First-principles data

Q: What does r2SCAN on HSE06 geometries give for Al on Ge's site next to Ga on Ge's site in rutile GeO2 in P42/mnm (charge 0, spin 1, about Cs symmetry, nucleus: O with 2 Ge at 1.86 to 1.88 Å and 1 Al at 1.87 Å, 2.62 Å from the atom with the most spin, mean of 2 alike)?
A: The ¹⁷O quadrupolar coupling constant CQ is 5.69 MHz and the Voronoi spin population of the atom is 0.048 electrons.

Task: estimate the optB88-vdW//rev-vdW-DF2 result for the reaction CH3OH* → CH3* + OH* on Ir(111) precovered with 1.9 (MeCp) per nm² (A = 1.61 nm²) (remark: the same calculation in rev-vdW-DF2 missed its lab check on clean surfaces' barriers).
Answer: ETS − EIS, with the adsorbed reactant as initial state 1.89 eV, Ea,rev (from separately adsorbed products) 2.20 eV and ETS − E(gas-phase reactant) 1.28 eV

Task: estimate the HISS + one-dimensional multiphonon theory with HSE06 coupling result for a N atom occupying an O lattice site in HfZrO4 in Pc, #7 (1Hf+2Zr-coordinated O site (mean 2.11 Å), net spin polarization 0 μB in the +3 charge state and 1 μB in the +2 charge state, +2 state taken in its metastable configuration) (remark: it has rearranged away from the named sites; a lower electronic state was found; the carrier changes its orbital on the way; one vibration describes it poorly; from an extrapolated curve; near or past the s-wave limit, so it only shows fast capture; such values missed their lab check badly, and real capture can be far faster).
Answer: direct multiphonon electron capture cross-section at room temperature, charge state +3 1.3e-12 cm²

Task: estimate the RPBE//rev-vdW-DF2 result for the Langmuir–Hinshelwood step MoO2I2* + B* → MoO2I* + BI* on the (321) surface of Mo precovered with 16.2 B per nm² (A = 1.11 nm²) (remark: it may split as it lands; the search may have missed a lower arrangement of the layer).
Answer: activation energy Ea (reference: reactants adsorbed separately) 0.18 eV